{"formula": "LiFeSiO₄", "sg": "Pc", "case": "V_O⁰ defect (site 3 of 4), 28-atom supercell, elemental reference states", "xc": "r²SCAN+rVV10", "remark": "doubtful: it includes the strain energy of another functional's geometry", "ΔEf [eV]": 6.15}